HSE12s+SOC gives the (001) facet of monoclinic Mg2Au3Ag4 (C2/m, No. 12) (t_film = 8.1 Å) a density of states within about 0.2 eV of the Fermi energy of 0.302 states/eV per atom.
GGA-PBEsol gives the (100) surface of RbBa2TaO5 (Immm) (8.1 Å film) an IP of 3.5 eV.
DD-RSH-CAM predicts that Cs3H2F (P-3m1) has a computed largest energy gap near the Fermi level of 5.542 eV and a computed E_LUMO − E_HOMO of 5.542 eV.
optB88-vdW gives W substituting for Mo in V2Mo2Al3 (R-3m) (1 in 8) a density of states within about 0.4 eV of the Fermi energy of 0.629 states/eV per atom.
r²SCAN gives the (110) facet of monoclinic Rb4Hg2O (C2/m, No. 12) (t_film = 8.2 Å) an average nearest-neighbour interatomic distance of 2.680 Å, a slab thickness between the outermost nuclei of 7.124 Å and a minimum interatomic distance of 2.565 Å.
SevenNet-l3i5 (machine-learned potential) gives orthorhombic K4Ag2SbBi (Amm2, No. 38) an enthalpy of formation of -0.4 eV/atom.
RS-DDH gives P_O (site 1 of 2) in rhombohedral MgAl2TiO6 (R3, No. 146) (1/24 substitution) a computed largest energy gap near the Fermi level of 2.968 eV, a computed E_LUMO − E_HOMO of 2.968 eV, a net spin magnetic moment per cell of 1 Bohr magnetons and a largest local magnetic moment (spin contribution) of 0.428 Bohr magnetons.
r²SCAN predicts that Sc_Y (site 2 of 3) in monoclinic LaY5N6 (C2/m, No. 12) (1/20 substitution) has a unit-cell parameter a of 6.072 Å, a unit-cell edge length b of 10.52 Å, a lattice parameter c of 6.061 Å, an avg. dopant–NN distance (6 neighbors) of 2.399 Å and a change in average atomic volume of -0.824 %.
r²SCAN gives tetragonal RuIrO4 (I4_1md, No. 109) a density of states within about 0.4 eV of the Fermi energy of 0.456 states/eV per atom.
GGA-PBEsol predicts that rhombohedral Cs4BeP2 (R-3m, No. 166) has a static dielectric constant of 10.
revPBE0 gives triclinic Ag2CdGeTeS3 (P1, No. 1) a computed E_gap of 2.4 eV.
GGA-PBEsol predicts that W_Bi (next to 3 S) in sulphotsumoite (Bi3Te2S) (4.17% W doping) (remark: doubtful: the moment doesn't fit the electron count, so bands are partly filled on this k-mesh) has a net spin magnetic moment per cell of 2.333 Bohr magnetons and a largest local magnetic moment (spin contribution) of 1.407 Bohr magnetons.
HISS gives Zn substituting for Fe in Cs4Fe2O5 (C2/c) (1 in 8) (remark: not the ground state) a computed E_LUMO − E_HOMO of 2.168 eV, a net spin magnetic moment per cell of 34 Bohr magnetons and a largest local magnetic moment (spin contribution) of 3.931 Bohr magnetons.
r2SCAN+SOC gives neutral Y_i in monoclinic Y4SbAsSe2 (P2/m, No. 10) (32-atom supercell) a density of states within about 0.4 eV of the Fermi energy of 0.404 states/eV per atom.
HSE predicts that orthorhombic EuZnIn (Imm2, No. 44) has a volume per atom of 26 Å³ per atom.
GGA-PBEsol predicts that Mg substituting for Zn in Ni6Zn2N (P4/mmm) (1 in 8) has a density of states within about 0.4 eV of the Fermi energy of 0.757 states/eV per atom.